crystal; symmetry; system; method; remark; work function [eV]
GdTe3; Cmcm; sheet, 1 layer; HSE03; doubtful: this k-mesh is coarse for a metal; 5.0